{"formula": "V(C4O4)(OH)·3H2O", "sg": "P-1", "xc": "r²SCAN+U+rVV10 shifted to the HSE06 gap", "static index of refraction (electronic only)": 1.76, "electronic contribution to the dielectric constant": 3.10, "n at 589 nm": 1.82, "optical birefringence (λ → ∞)": 0.376, "Δn(589 nm)": 0.436, "Abbe number V_d": 16}
{"formula": "Ca3Zn3Al8", "sg": "Immm", "xc": "r2SCAN", "bulk modulus B [GPa]": 61}
{"formula": "Lu5Os2O12", "sg": "C2/m", "xc": "r²SCAN shifted to the HSE06 gap", "static index of refraction (electronic only)": 2.35, "electronic contribution to the dielectric constant": 5.51, "n at 589 nm": 2.24, "optical birefringence (λ → ∞)": 0.447, "Δn(589 nm)": 0.226, "direct-transition absorption onset at α = 1 × 10⁴ cm⁻¹ [eV]": 1.49}
{"formula": "CoPt2", "sg": "P-3m1", "xc": "r2SCAN", "imaginary dielectric function ε_2 (interband only) at 0.5 eV": 82, "imaginary dielectric function ε_2 (interband only) at 0.75 eV": 75, "imaginary dielectric function ε_2 (interband only) at 1 eV": 48, "imaginary dielectric function ε_2 (interband only) at 1.25 eV": 35, "imaginary dielectric function ε_2 (interband only) at 1.5 eV": 31, "imaginary dielectric function ε_2 (interband only) at 2 eV": 24}
{"formula": "Mg2NiWO6", "sg": "P21/c", "xc": "HSE06", "calculated energy band gap [eV]": 3.96}
{"formula": "Sr4Mg3", "sg": "I4/mmm", "xc": "r2SCAN", "Bader volume averaged over Sr sites [Å3]": 32.6, "Bader volume averaged over Mg sites [Å3]": 50.4}
{"formula": "Hf6Ga2B", "sg": "P-62m", "xc": "r2SCAN", "Hf–B nearest-neighbor distance [Å]": 2.47, "Hf–Ga nearest-neighbor distance [Å]": 2.86}
{"formula": "CsSn2Cl5", "sg": "I4/mcm", "case": "119Sn Mössbauer spectrum", "xc": "r²SCAN+rVV10", "isomer shift at Sn nuclei (CaSnO3 or SnO2 standard) [mm/s]": 4.00, "Sn quadrupole splitting [mm/s]": -1.32, "V_zz at the Sn nucleus [×10²¹ V/m²]": 14.6, "asymmetry parameter η of the Sn EFG tensor": 0.77}
{"formula": "ScZrGe", "sg": "I4/mmm", "xc": "r2SCAN", "CIELAB lightness L*": 76, "CIE 1976 a* coordinate": -1, "CIELAB yellow-blue coordinate b*": 2, "colour coordinate C* (CIELAB)": 2}
{"formula": "Pd2Cu2Au7", "sg": "Immm", "xc": "r2SCAN", "real part of the dielectric function at 633 nm": -6.8, "imaginary part of the dielectric function at 633 nm": 14}
{"formula": "CsK2Mo3F12", "sg": "R-3m", "xc": "HSE06", "calculated energy band gap [eV]": 3.47}
{"formula": "RbAg3Cd(CN)6", "sg": "P312", "xc": "r²SCAN shifted to the HSE06 gap", "RI at 589 nm (polarization ⊥ c)": 1.73, "real part of the refractive index for E ∥ c at 589 nm": 1.83}
{"formula": "RbDyMo2O8", "sg": "P-3m1", "xc": "r2SCAN", "in-plane electron effective mass m*_ab [m₀]": 1.2, "conduction-band effective mass along c [m₀]": 6.3}
{"formula": "Ba6Zn5Ga", "sg": "Cmmm", "xc": "r2SCAN", "Ba–Zn nearest-neighbor distance [Å]": 3.49, "Ba–Ga nearest-neighbor distance [Å]": 3.52}
{"formula": "C10H12O4N2", "sg": "P-1", "xc": "r²SCAN+rVV10", "n(C 2p) per atom summed over filled states": 2.6, "DOS-weighted average of E − E_VBM over occupied C 2p states [eV]": -4.94, "n(H 1s) per atom summed over filled states": 0.6, "DOS-weighted average of E − E_VBM over occupied H 1s states [eV]": -6.11, "n(O 2p) per atom summed over filled states": 4.5, "DOS-weighted average of E − E_VBM over occupied O 2p states [eV]": -3.99}
{"formula": "KSr(CO3)F", "sg": "P-6m2", "xc": "r2SCAN", "ΔE(VB1–VB2) [eV]": 1.24}